First-principles data

crystal; case; theory; remark; result
amorphous form of InGaZnO₄; "O atom (bonded to 1 In, 1 Ga and 2 Zn; 3.70 Å from the defect) at an O vacancy holding one H (charge -1; as H on metal; the missing O was bonded to 1 In, 1 Ga and 1 Zn; nearest metals Ga at 1.4 Å, In at 1.7 Å, Zn at 2.2 Å, Zn at 3.3 Å and In at 3.5 Å)"; r2SCAN; "such values missed their lab check; a learned potential made the glass; metals trap two of the electrons, and in HSE06 such forms are almost never as stable as charge +1"; "¹⁷O QCC (C_Q) -2.34 MHz; asymmetry parameter η of the electric field gradient tensor 0.74"
amorphous In-Ga-Zn oxide (In:Ga:Zn = 4:1:1); "O atom (bonded to 4 In; 3.96 Å from the defect) at an O vacancy holding one H (charge -1; as H on metal; the missing O was bonded to 4 In; nearest metals Ga at 1.7 Å, In at 1.7 Å, In at 1.8 Å, In at 3.2 Å and Zn at 3.6 Å)"; HSE06 on r²SCAN geometries; "such values missed their lab check; a learned potential made the glass; it may ionize in a larger cell; metals trap two of the electrons, and in HSE06 such forms are almost never as stable as charge +1"; ¹⁷O QCC (C_Q) 1.88 MHz
a-InGaZnO (In:Ga:Zn = 1:4:1); "O atom (bonded to 3 Ga and 1 Zn; to 2 Ga and 2 Zn without the defect; 3.97 Å from the defect) at an O vacancy holding one H (charge -1; as H on metal; the missing O was bonded to 3 Ga; nearest metals Ga at 1.8 Å, Ga at 2.0 Å, Ga at 2.3 Å, In at 2.8 Å and Ga at 2.9 Å)"; HSE06 on r²SCAN geometries; "such values missed their lab check; a learned potential made the glass; metals trap two of the electrons, and in HSE06 such forms are almost never as stable as charge +1; includes a lasting rearrangement of the glass"; ¹⁷O QCC (C_Q) -3.51 MHz
a-InGaZnO (In:Ga:Zn = 3:2:1); O atom (bonded to 2 In and 1 Ga at 1.82 to 2.12 Å) (the higher in coupling of 2 such), pristine, quenched model 1; HSE06 on r²SCAN geometries; "such values missed their lab check; a learned potential made the glass"; ¹⁷O QCC (C_Q) 5.71 MHz
a-InGaZnO (In:Ga:Zn = 2:1:2); "O atom (bonded to 3 In and 1 Zn; 3.48 Å from the defect) at an O vacancy holding two H (charge 0; as two H on metals; the missing O was bonded to 2 In and 2 Zn; nearest metals In at 2.2 Å, In at 2.2 Å, Zn at 2.6 Å, Zn at 3.1 Å and In at 3.7 Å)"; r2SCAN; "such values missed their lab check; a learned potential made the glass"; "¹⁷O QCC (C_Q) -2.70 MHz; asymmetry parameter η of the electric field gradient tensor 0.69"
a-InGaZnO (In:Ga:Zn = 1:1:4); "O atom (bonded to 1 In, 1 Ga and 2 Zn; 3.24 Å from the defect) at interstitial H (charge +1; as a hydroxyl; nearest metals Zn at 2.3 Å, Ga at 2.4 Å, Ga at 2.7 Å, Zn at 2.8 Å and Zn at 3.2 Å)"; HSE06 on r²SCAN geometries; "such values missed their lab check; a learned potential made the glass; includes a lasting rearrangement of the glass"; ¹⁷O QCC (C_Q) 2.28 MHz
a-InGaZnO (In:Ga:Zn = 3:1:2); "O atom (bonded to 4 In; 3.90 Å from the defect) at an O vacancy (charge +2; the missing O was bonded to 2 In and 2 Zn; nearest metals Zn at 2.1 Å, In at 2.4 Å, In at 2.5 Å, Zn at 2.5 Å and In at 3.2 Å)"; HSE06 on r²SCAN geometries; "such values missed their lab check; a learned potential made the glass"; ¹⁷O QCC (C_Q) -3.27 MHz
a-InGaZnO (In:Ga:Zn = 2:1:1); O atom (bonded to 1 In, 1 Ga and 2 Zn at 1.84 to 2.33 Å), pristine, quenched model 2; LAK on r²SCAN geometries; "such values missed their lab check; a learned potential made the glass; the sign means little, as η is near 1"; ¹⁷O QCC (C_Q) 2.47 MHz
a-InGaZnO (In:Ga:Zn = 1:2:1); "O atom (bonded to 1 In and 2 Ga; to 2 In and 2 Ga without the defect; 2.70 Å from the defect) at interstitial H (charge -1; as a hydroxyl; nearest metals Ga at 2.3 Å, In at 2.5 Å, Ga at 2.6 Å, In at 2.8 Å and Ga at 2.9 Å)"; HSE06 on r²SCAN geometries; "such values missed their lab check; a learned potential made the glass; it may ionize in a larger cell; metals trap two of the electrons, and in HSE06 such forms are almost never as stable as charge +1; includes a lasting rearrangement of the glass"; ¹⁷O QCC (C_Q) 5.38 MHz
a-InGaZnO (In:Ga:Zn = 3:1:1); "O atom (bonded to 2 In, 1 Ga and 1 Zn; 3.44 Å from the defect) at an O vacancy (charge +2; the missing O was bonded to 1 In and 3 Zn; nearest metals Zn at 2.2 Å, Zn at 2.6 Å, In at 2.7 Å, Zn at 2.7 Å and Zn at 3.3 Å)"; HSE06 on r²SCAN geometries; "such values missed their lab check; a learned potential made the glass"; ¹⁷O QCC (C_Q) 2.83 MHz
amorphous In-Ga-Zn oxide (In:Ga:Zn = 4:2:3); "O atom (bonded to 3 In and 1 Zn; 3.75 Å from the defect) at interstitial H (charge -1; as H on metal; nearest metals In at 1.8 Å, Zn at 1.8 Å, Ga at 2.8 Å, In at 2.9 Å and Zn at 3.0 Å)"; HSE06 on r²SCAN geometries; "such values missed their lab check; a learned potential made the glass; usually not the lowest form at this charge"; ¹⁷O QCC (C_Q) -2.83 MHz
a-InGaZnO (In:Ga:Zn = 1:3:6); "O atom (bonded to 1 In and 3 Zn; 3.11 Å from the defect) at interstitial H (charge -1; as H on metal; nearest metals Ga at 1.6 Å, Zn at 1.9 Å, Ga at 2.5 Å, Zn at 3.2 Å and Zn at 3.5 Å)"; LAK on r²SCAN geometries; "such values missed their lab check; a learned potential made the glass; usually not the lowest form at this charge"; ¹⁷O QCC (C_Q) 3.22 MHz
a-InGaZnO (In:Ga:Zn = 5:1:3); "O atom (bonded to 3 In and 1 Zn; 2.64 Å from the defect) at an O vacancy holding two H (charge +2; as one H on metal and a hydroxyl; the missing O was bonded to 3 In and 1 Ga; nearest metals Ga at 1.8 Å, In at 2.3 Å, In at 2.3 Å, In at 2.3 Å and In at 3.5 Å)"; HSE06 on r²SCAN geometries; "such values missed their lab check; a learned potential made the glass"; ¹⁷O QCC (C_Q) 4.62 MHz
amorphous In-Ga-Zn oxide (In:Ga:Zn = 5:1:6); O atom (bonded to 4 In at 2.10 to 2.60 Å), defect-free, quenched sample 1; r²SCAN with semicore states; "such values missed their lab check; a learned potential made the glass"; ¹⁷O QCC (C_Q) 3.52 MHz
a-InGaZnO (In:Ga:Zn = 2:1:3); "O atom (bonded to 2 In and 2 Zn; 2.99 Å from the defect) at an O vacancy holding one H (charge +1; as H on metal; the missing O was bonded to 1 In, 1 Ga and 2 Zn; nearest metals Ga at 1.8 Å, Zn at 2.0 Å, Zn at 2.4 Å, In at 2.6 Å and Zn at 3.5 Å)"; LAK on r²SCAN geometries; "such values missed their lab check; a learned potential made the glass"; ¹⁷O QCC (C_Q) 5.18 MHz
amorphous In-Zn oxide (In:Zn = 1:3); "O atom (bonded to 4 Zn; 3.77 Å from the defect) at interstitial H (charge -1; as a hydroxyl; nearest metals Zn at 2.2 Å, In at 2.4 Å, Zn at 2.5 Å, In at 2.6 Å and Zn at 2.6 Å)"; LAK on r²SCAN geometries; "such values missed their lab check; a learned potential made the glass; it may ionize in a larger cell; metals trap two of the electrons, and in HSE06 such forms are almost never as stable as charge +1; includes a lasting rearrangement of the glass"; ¹⁷O QCC (C_Q) 2.86 MHz
a-InGaZnO (In:Ga:Zn = 2:2:1); "O atom (bonded to 2 In and 1 Ga; 2.67 Å from the defect) at interstitial H (charge -1; as H on metal; nearest metals Ga at 1.5 Å, Ga at 2.5 Å, In at 2.6 Å, In at 3.0 Å and In at 3.1 Å)"; LAK on r²SCAN geometries; "such values missed their lab check; a learned potential made the glass; usually not the lowest form at this charge; includes a lasting rearrangement of the glass"; ¹⁷O QCC (C_Q) 4.29 MHz
amorphous form of Ga₂O₃; "O atom (bonded to 3 Ga; 2.91 Å from the defect) at an O vacancy holding one H (charge +1; as H on metal; the missing O was bonded to 3 Ga; nearest metals Ga at 1.9 Å, Ga at 2.2 Å, Ga at 2.3 Å, Ga at 3.3 Å and Ga at 3.7 Å)"; r2SCAN; "such values missed their lab check; a learned potential made the glass"; "¹⁷O QCC (C_Q) 6.26 MHz; asymmetry parameter η of the electric field gradient tensor 0.18"
amorphous indium-zinc oxide (1:1 In:Zn); "O atom (bonded to 1 In and 2 Zn; 2.26 Å from the defect) at interstitial H (charge -1; as a hydroxyl; nearest metals In at 2.6 Å, In at 2.7 Å, In at 2.7 Å, Zn at 2.9 Å and Zn at 3.1 Å)"; r2SCAN; "such values missed their lab check; a learned potential made the glass; metals trap two of the electrons, and in HSE06 such forms are almost never as stable as charge +1; includes a lasting rearrangement of the glass"; "¹⁷O QCC (C_Q) -3.20 MHz; asymmetry parameter η of the electric field gradient tensor 0.67"
a-InGaZnO (In:Ga:Zn = 10:1:1); O atom (bonded to 4 In at 2.12 to 2.37 Å), pristine, quenched model 1; r2SCAN; "such values missed their lab check; a learned potential made the glass"; "¹⁷O QCC (C_Q) 2.53 MHz; asymmetry parameter η of the electric field gradient tensor 0.66"
amorphous form of In₂O₃; "O atom (bonded to 4 In; 3.35 Å from the defect) at interstitial H (charge +1; as a hydroxyl; nearest metals In at 2.6 Å, In at 2.8 Å, In at 2.9 Å, In at 3.2 Å and In at 3.3 Å)"; HSE06 on r²SCAN geometries; "such values missed their lab check; a learned potential made the glass"; ¹⁷O QCC (C_Q) 2.02 MHz
amorphous indium-zinc oxide (1:5 In:Zn); O atom (bonded to 2 In and 2 Zn at 1.97 to 2.35 Å), pristine, quenched model 2; LAK on r²SCAN geometries; "such values missed their lab check; a learned potential made the glass"; ¹⁷O QCC (C_Q) -1.86 MHz
amorphous indium-gallium oxide (1:1 In:Ga); "O atom (bonded to 2 In and 1 Ga; 3.19 Å from the defect) at interstitial H (charge -1; as H on metal; nearest metals Ga at 1.7 Å, In at 2.0 Å, Ga at 3.3 Å, In at 3.3 Å and In at 3.4 Å)"; LAK on r²SCAN geometries; "such values missed their lab check; a learned potential made the glass; usually not the lowest form at this charge"; ¹⁷O QCC (C_Q) 3.93 MHz
a-InGaZnO (In:Ga:Zn = 1:1:2); O atom (bonded to 1 In and 2 Ga at 1.87 to 2.03 Å), pristine, quenched model 4; LAK on r²SCAN geometries; "such values missed their lab check; a learned potential made the glass"; ¹⁷O QCC (C_Q) 5.09 MHz
a-InGaZnO (In:Ga:Zn = 1:3:2); O atom (bonded to 3 Ga at 1.84 to 1.90 Å), pristine, quenched model 5; LAK on r²SCAN geometries; "such values missed their lab check; a learned potential made the glass"; ¹⁷O QCC (C_Q) 5.17 MHz